First-principles data

| formula | case | theory | remark | result |
|---|---|---|---|---|
| hydroxylated α-Al2O3(0001) surface with 15.3 bridging OH groups per nm² | I atom (bonded to Hf; accepting 2 H bonds from O; one of 4 alike) of intact adsorbed HfI4, adsorbate coverage of 0.73 per nm² | r2SCAN ΔSCF on r2SCAN+rVV10 geometries | its lab check passed, but had no case like this | binding energy Eb of the iodine 3d5/2 level with respect to the vacuum level of the surface without adsorbates (calibrated to one measured line) 622.84 eV |
| Ru(0001)-(2×2) with 0.25 ML of O in hcp sites | I atom (bonded to Hf, and to Ru of the surface) of intact adsorbed HfI4, adsorbate coverage of 0.99 per nm² | RPBE ΔSCF on r2SCAN+rVV10 geometries | its lab check passed, but had no case like this; partly dissociated, with a bond stretched by over 18%; a bond of the surface opens | binding energy of the I 3d5/2 photoemission line (zero at the Fermi level, calibrated using one measured line) 619.58 eV |
| bare Si(100) slab with p(2×2) dimer buckling | I atom (in I3Ti; bonded to Ti) of reacted TiI4 (split into I3Ti (on Si) and I (on Si)), adsorbate coverage of 0.85 per nm² | PBEsol ΔSCF on r2SCAN+rVV10 geometries | its lab check passed, but had no case like this; other products may be lower; less sure, as electrons probably drifted into a level that the hole pulls down | binding energy Eb of the iodine 3d5/2 level with respect to the vacuum level of the surface without adsorbates (calibrated to one measured line) 624.58 eV |
| p(2×2)-O/Ir(111) (0.25 ML, fcc hollow) | I atom (in HfI3; bonded to Hf, and to Ir of the surface; one of 2 alike) of reacted HfI4 (split into HfI3 (on Ir and O) and I (on Ir)), adsorbate coverage of 0.98 per nm² | RPBE ΔSCF on r2SCAN+rVV10 geometries | its lab check passed, but had no case like this; other products may be lower | binding energy of the I 3d5/2 photoemission line (zero at the Fermi level, calibrated using one measured line) 619.14 eV |